| crystal | symmetry | case | theory | result |
|---|---|---|---|---|
| CoCuInBi | No. 26 | (010) surface plane, 16.4-Å-thick slab | DFT-PBEsol | mean nearest-neighbor separation 2.581 angstrom; vertical distance between the film's topmost and bottommost nuclei 15.21 angstrom; shortest interatomic distance 2.469 angstrom |
| Ta₂NbGa₂ | No. 127 | (100) surface plane, 13.7-Å-thick slab | DFT-r2SCAN | mean nearest-neighbor separation 2.585 angstrom; vertical distance between the film's topmost and bottommost nuclei 12.49 angstrom; shortest interatomic distance 2.469 angstrom |
| CoCu₃Al₅ | No. 119 | (100) surface plane, 8.0-Å-thick slab | DFT-PBEsol | mean nearest-neighbor separation 2.424 angstrom; vertical distance between the film's topmost and bottommost nuclei 6.511 angstrom; shortest interatomic distance 2.393 angstrom |
| MgPb₂Sn₂Se₅ | No. 44 | (100) surface plane, 8.3-Å-thick slab | DFT-HSE06 | mean nearest-neighbor separation 2.714 angstrom; vertical distance between the film's topmost and bottommost nuclei 6.568 angstrom; shortest interatomic distance 2.509 angstrom |
| Au₃InSb₂ | No. 139 | (100) surface plane, 5.9-Å-thick slab | DFT-r2SCAN | mean nearest-neighbor separation 2.751 angstrom; vertical distance between the film's topmost and bottommost nuclei 4.196 angstrom; shortest interatomic distance 2.661 angstrom |
| Pd₂AsTe | No. 14 | (010) surface plane, 9.7-Å-thick slab | DFT-r2SCAN | mean nearest-neighbor separation 2.515 angstrom; vertical distance between the film's topmost and bottommost nuclei 8.768 angstrom; shortest interatomic distance 2.419 angstrom |
| Mg₆AuGa | - | (100) film, film thickness ca. 7 Å, Miller indices {110} in the underlying tetragonal lattice, Al substitution at the outermost Mg positions | DFT-PBEsol | mean nearest-neighbor separation 2.812 angstrom; height difference Δz between the highest and lowest atoms 5.335 angstrom; distance from a substituted site to the nearest host atom in the film 2.728 angstrom |
| Ni₂AgCuIn₈ | No. 89 | (110) surface plane, 13.9-Å-thick slab | DFT-r2SCAN | mean nearest-neighbor separation 2.703 angstrom; vertical distance between the film's topmost and bottommost nuclei 13.76 angstrom; shortest interatomic distance 2.665 angstrom |